## CsRbPdCl₆ (#216)
r²SCAN results
remark: doubtful: it includes the strain energy of another functional's geometry
energy of mixing from Rb2PdCl6 and Cs2PdCl6 in the Fm-3m structure: 3.605 meV/atom